Simulation summary

| Formula | Symmetry | Case | Method | Remark | Calculated smallest direct gap [eV] |
|---|---|---|---|---|---|
| potassium silver copper oxide KAg2CuO2 | I4/mmm | on the lattice of KNa2CuO2 | DFT-HSE06 | doubtful | 2.707 |
| ordered MgSe0.5Te0.5 | I-42d | +2.4% biaxial strain in the (001) plane | GLLB-SC | - | 4.288 |
| ordered AlP0.25As0.75 | R3m | at 6 GPa | LC-ωPBE | - | 7.905 |
| In5GaP4As2 | P3m1 | on the lattice of In5GaP4Sb2 | DFT-HSE06 | - | 0.338 |
| Ga5NP4 | Imm2 | - | B3LYP | - | 1.519 |
| ordered Sn0.25Ge0.75Se | P3m1 | - | HISS | - | 1.365 |
| molybdenum dinitride | P6_3/mmc | at 15 GPa | DFT-HSE06 | - | 1.753 |
| In2Ge2ScGaS6 | C2 | - | DFT-PBEsol | - | 0.750 |